DFT results

## (100)-oriented Si$_{0.5}$Ge$_{0.5}$ (2×1 surface reconstruction, termination of 1 Cl/dimer atom), one impact of a neutral 35 eV Ar atom, normal incidence, aimed at a point 0.1 Å from the middle of the widest gap between the top atoms, trajectory passing 1.85 Å from a Ge atom 1.2 Å below the top and 0.23 Å from a Ge atom 2.5 Å below the top, slab at 0 K, depth measured down from the host's highest atom, negative above it
r²SCAN molecular dynamics results
remark: one trajectory, not a mean
increase in potential energy at t = 31.3 fs: 1.13 eV
increase in potential energy at t = 36.4 fs: 3.60 eV
increase in potential energy at t = 48.8 fs: 24.25 eV
increase in potential energy at t = 51.6 fs: 20.81 eV
increase in potential energy at t = 108.8 fs: 19.95 eV
increase in potential energy at t = 180.2 fs: 14.77 eV

## W–O bond cleavage in WO$_{2}$(OH)-OWO$_{2}$OH (a cluster model of WO$_{3}$) by NH$_{3}$ in aqueous solution, 3 added explicit waters, c(etchant) = 1 mol/L, via initial addition of the new group to the metal
r²SCAN-D4/SMD//B3LYP-D4 results
remark: this method missed its lab check; the metal has fewer neighbors than in many solids, so may react far more easily than its film; the metal may hold too few waters; ωB97M-V's barriers on metals are below measured ones; forms with a further bridge, which can be much lower, were left out
Gibbs energy of activation at 25 °C taken as the largest increase from the reactants or any preceding minimum: 62.4 kJ/mol
log10(k$_{Eyring}$/s⁻¹) per bond at 25 °C with 1 mol/L etchant: 1.9

## gas-phase dissociative electron attachment e⁻ + MgCp2(OH2) → MgCp(OH2)⁻ (as loosely held pieces) + Cp
ωB97M-V//ωB97X-D3(BJ) results
remark: not checked against measurements
thermochemical threshold E$_{th}$(0 K): 2.44 eV

## a-SiO$_{2}$ with 4.1 surface OH sites per nm², band of the bend of CH bonded to two C and Hf (mixed with the C-C stretch of CH bonded to two C and Hf; the 3rd highest in wavenumber of 6 such; 2 modes per cell) at the reacting site before the step O-H* + (O)2Hf(C5H5)(NMe2)* → (O)3Hf(C5H5)* + HNMe2 (earlier: HfCp(NMe2)3 binds at O-H and loses NMe2 as HNMe2, then the grafted group loses NMe2 as HNMe2 to another O-H), 1.5 nm² surface cell
PBEsol results
remark: such values missed their lab check in r2SCAN+rVV10; one small patch, and a learned potential made the glass
intensity-weighted band center in the harmonic approximation: 1047 cm-1